First-principles data

## Al-doped HfO2/SiO2 dielectric stack on the (001) surface of silicon, Si dangling bond (backed by three Si) (charge +1; 1.0 Å into the Si from the Si/SiO2 interface at the channel's upper face; nearest its centre are Si at 0.0 Å, Si at 2.3 Å and Si at 2.3 Å) in a stack
PBEsol on HSE06 geometries results
remark: atoms' shifts narrowly missed their lab check; one small model of the interface
initial-state Si 2p XPS shift produced by the defect at a single atomic site 0.0 Å from its center: 1.25 eV
change in Si 2p binding energy on introducing the defect (initial-state model, single atom, lower in value of 2 kinds of site 2.3 Å from the defect centre): 0.47 eV
defect-induced Si 2p XPS binding energy shift in the initial-state approximation for the one atom of the higher-valued of 2 types located 2.3 Å from the center of the defect: 0.57 eV
initial-state Si 2p XPS shift produced by the defect at a single atomic site 2.4 Å from its center: 0.41 eV
initial-state Si 2p XPS shift produced by the defect at a single atomic site 3.0 Å from its center: 0.58 eV
initial-state Si 2p XPS shift produced by the defect at a single atomic site 3.2 Å from its center: 0.34 eV

## aluminum nitride (AlN) (No. 186), ordered alloy formed by replacing 1 out of every 8 N atoms with As, wurtzite-type, uncharged Al8N7As cell in space group P3m1, [0001] tensile loading with all other stresses relaxed to zero
RPBE results
remark: not checked against measurements; earlier instabilities weren't tested
ideal tensile strength (first maximum of the true stress): 23.0 GPa
ε_eng at peak tensile stress: 10.6 %
change in ideal tensile strength relative to the pure host: -35.2 %

## hafnon (HfSiO4), defect pair of a missing O atom and a missing O atom (v_O–v_O), most stable geometry for each charge state
r²SCAN results
remark: not checked against measurements
relaxation volume in charge state +2 with the Fermi level at the valence band maximum: -0.1 Å3
defect relaxation volume in charge state +2 at EF = E_CBM: 7.8 Å3
gradient of formation energy against tensile biaxial strain, (001) plane, charge +2, p-type limit (EF at VBM): -59 meV/%
strain sensitivity of the defect formation energy under [100] uniaxial tensile stress, signed minimum over orientations (q = +2, Fermi level at VBM): -88 meV/%
strain coefficient of the formation energy (tension positive) for uniaxial loading along [100] with free lateral relaxation, most positive over orientations, charge +2, Fermi level at EV: 31 meV/%

## bixbyite In2O3 (No. 206), substitutional Cu impurity at the In site (Cu_In), on In bonded to 6 O at 2.19 Å on average, magnetization 2 μB per cell at charge 0 and 1 μB per cell at charge -1, not the lowest-energy form at charge 0
DD-r2SCAN + one-dimensional multiphonon theory with HSE06 coupling results
remark: from an extrapolated curve; other routes probably dominate; such values missed their lab check badly, and real capture can be far faster
direct multiphonon electron capture cross-section at 300 K, charge state 0: 7.9e-18 cm²

## clean TiN(100), reaction Ru(dmbd)(CO)3 → Ru(CO)3* + dmbd* (Ru(dmbd)(CO)3 = tricarbonyl(2,3-dimethylbutadiene)ruthenium) at a full inhibitor layer of butylphosphonic acid (bound by BuPO3H2 → PC4H10O3* + ½ H2; 5.6 per nm²), less one molecule per cell,, 10 Pa gas pressure, 1.78 nm² cell
transition-state theory on optB88-vdW//r2SCAN+rVV10 results
remark: not checked against measurements; a surface atom is drawn up, over an unknown barrier; from a constrained structure, not a true saddle; its electronic state is in doubt; the final products' energy is unknown; the top may be a constrained point on the way into the layer; with estimated vibrations
lg(r_net / s⁻¹) per site, competing pathways excluded, T = 150 °C: -90.7
lg(r_net / s⁻¹) per site, competing pathways excluded, T = 250 °C: -73.9
lg(r_net / s⁻¹) per site, competing pathways excluded, T = 350 °C: -62.4

## amorphous InGaZnO4, O atom (bonded to 1 In and 2 Ga; 3.40 Å from the defect) at an O vacancy (charge +2; the missing O was bonded to 1 In and 2 Zn; nearest metals In at 2.2 Å, Zn at 2.4 Å, Zn at 2.5 Å, Ga at 2.7 Å and Ga at 2.8 Å)
r²SCAN results
remark: such values missed their lab check; a learned potential made the glass
NQCC C_Q for ¹⁷O: 5.49 MHz
electric field gradient asymmetry parameter: 0.68

## one boron atom replacing a host atom 5.2 Å beneath the (100) face of ferromagnetic nickel
r2SCAN+rVV10 on rescaled rev-vdW-DF2 geometries results
remark: the same calculation in rev-vdW-DF2 missed its lab check on pure metals
formation energy of substitutional B on the Ni site relative to BH3(g) − 3/2 H2(g) and ferromagnetic Ni(s): -0.28 eV

## the gas-phase dissociative ionization e⁻ + RuCp2 → RuCp⁺ + Cp + 2 e⁻
PBE0-D3(BJ)//ωB97X-D3(BJ) results
remark: not checked against measurements
thermochemical threshold Eth(0 K): 11.59 eV

## amorphous Si3N4 bearing 4.3 NH2 groups and 4.3 NH groups per square nanometer, O atom (in a molecule with no bond to the surface; bonded to C; accepting an H bond from N) of intact adsorbed HCOOH, at a coverage of 0.86/nm²
PBEsol ΔSCF on r2SCAN+rVV10 geometries results
remark: its lab check passed, but had no case like this; one small patch, and a learned potential made the glass; the surface is metastable, as it has a lower form; less sure, as electrons probably drifted into a level that the hole pulls down
EB(O 1s) (adsorbate-free surface E_vac = 0, calibrated to one experimental line): 536.19 eV

## pristine (001) facet of C54-type TiSi2, Mo atom (bonded to 2 O and 2 Cl, and to 2 Si and Ti of the surface) of intact adsorbed MoO2Cl2, at a coverage of 0.64/nm²
PBEsol ΔSCF on r2SCAN+rVV10 geometries results
remark: its lab check passed, but had no case like this; the thin slab distorts; the surface is metastable, as it has a lower form; partly dissociated, with a bond stretched by over 18%; its calibration, in a metal, may not carry over; at best metastable, as a reacted form is lower; less sure for a transition metal in a compound
Mo 3d5/2 binding energy (referenced to the Fermi level, calibrated to one measured line): 228.31 eV

## Nb (No. 229), In on a lattice site (In_Nb)
r2SCAN + defect scattering theory results
dilute-limit defect resistivity per at.%: 5.18 μΩ cm per at.%

## bare Ru(0001), reaction Ru(C6H6)(chd) → C12H13Ru* + H* (by C-H scission; Ru(C6H6)(chd) = (benzene)(1,3-cyclohexadiene)ruthenium) at a full inhibitor layer of acetylacetone (enol) (bound by Hacac → C5H7O2* + ½ H2; 2.5 per nm²), less one molecule per cell,, 1.57 nm² cell, gas at 10 Pa
transition-state theory on optB88-vdW//r2SCAN+rVV10 results
remark: not checked against measurements; a spectator ligand has slipped on or left its metal; with estimated vibrations
Arrhenius activation energy at 250 °C, relative to the adsorbed state: 0.76 eV
base-10 logarithm of the unimolecular rate constant from the adsorbed state in s⁻¹ at 250 °C: 5.6
decadic logarithm of the reaction probability per incident molecule at 250 °C: -3.9

## SiO2 film on the Si(001) substrate in model 2, O atom (bonded to 2 Si at 1.64 to 1.65 Å with an angle of 163°; 3.8 Å from the defect's centre; 2.4 Å into the amorphous SiO2 from the interface) at interstitial H (charge +1; 5.4 Å into the amorphous SiO2 from the interface) in a stack
r2SCAN ΔSCF on HSE06 geometries results
remark: atoms' shifts narrowly missed their lab check; one small model of the interface
defect-induced shift in the O 1s binding energy of the same atom: 0.63 eV

## homogeneous gas-phase protolytic reaction between MoF5 and HCl producing MoClF4 and HF
PBE0-D3(BJ)//ωB97X-D3(BJ) results
remark: the same calculation in ωB97M-V missed its lab check on activation energies
H(TS) − H(separated reactants) at 298 K on the doublet (S = 1/2) surface: -3.3 kJ mol⁻¹

## TiAl3 intermetallic (No. 139), substitutional Li impurity at the Ti site (Li_Ti)
optB86b-vdW on r2SCAN geometries results
remark: not checked against measurements
solution energy of Li relative to bulk Li and bulk Ti: 1.49 eV

## calcium aluminum silicide (CaAl2Si2) (No. 164), geometry optimized at the r²SCAN level
LAK results
remark: its Fermi surface is small, so slight doping could change this greatly
average Fermi velocity: 3.06 ×10⁵ m/s